First-principles data

r2SCAN predicts that the ZnUO4 (001) surface (space group Pbcn, no. 60) has an ionization energy of 6.66 eV.
HSE06 gives BaSr3Ga2Nb2O12 (space group P4/nmm) a calculated band gap with spin-orbit coupling of 4.78 eV.
r2SCAN gives BaPbTe2 (space group Fd-3m) a net moment of 0.00 μB/atom.
r2SCAN predicts that the CaAg3F6 (001) surface (space group Cmmm, no. 65) has a surface energy of 0.39 J/m2.
r2SCAN+rVV10 predicts that Si3PH (space group P3m1, no. 156) has a barrier to sliding of 1.52 meV/Å² and a barrier to sliding, at the harder gap if there are two of 1.52 meV/Å².
r2SCAN predicts that the TiMoN2 (101) surface (space group Pmm2, no. 25) has a surface energy of 2.89 J/m2.
r2SCAN predicts that Hf12Nb37Ge23 (space group Pm, no. 6) has a bulk modulus of 172 GPa.
r2SCAN gives KCuZnTe2 (space group I-4m2, no. 119) a volume of 27.3 Å³/atom.